Calculated properties

We ran r2SCAN+rVV10 on a freestanding (110)-oriented tetragonal Hf$_{0.5}$Zr$_{0.5}$O$_2$ (P42/nmc) thin film with a thickness of 6 cation layers (indexing cell: 3.6 × 3.6 × 5.2 Å, cation order: alternating Hf/Zr planes, NH$_3$ coverage: 2 per 26 Å² cell on each face) (remark: not checked against measurements; it may have no barrier to the lower form; only metastable) and found that its average bond length of surface NH$_2$ bridging 2 metal atoms is 2.25 Å, its average q$_{Bader}$ of surface NH$_2$ bound to 2 cations is -0.59 e, its average bond length d$_{avg}$ between surface NH$_3$ and its 1 coordinating cation is 2.44 Å, its average net charge from Bader analysis of surface NH$_3$ coordinated to 1 metal center is 0.05 e, its avg. bond length of surface O (CN = 2) is 2.06 Å and its mean QTAIM charge of surface O with 2 nearest-neighbour cations is -1.29 e.